{"formula": "N3 P1 Si1", "sg": "No. 38", "xc": "DFT-LDA", "calculated band gap [eV]": 0.95}
{"formula": "Zr3Al3C5", "sg": "P63/mmc", "case": "+1% uniaxial strain along [0001]", "xc": "r2SCAN meta-GGA", "electronic density of states near the Fermi level (within about 0.4 eV) [states/eV per atom]": 0.086, "total energy per atom referenced to zero strain [meV per atom]": 1.319, "uniaxial stress (+ tensile, − compressive) [GPa]": 3.429}
{"formula": "cubic perovskite CaHfO3", "sg": "Pm-3m", "xc": "DFT-LDA", "calculated band gap [eV]": 3.54}
{"formula": "Al2 Ga1 In3 Se4 Te2", "case": "two-dimensional crystal, +3% uniaxial strain along a shortest lattice vector, other dimensions held", "xc": "PET-MAD-S 1.6 (machine-learned potential)", "total energy per atom referenced to zero strain [meV per atom]": 5.645, "uniaxial stress (tension positive) [N/m]": 1.646}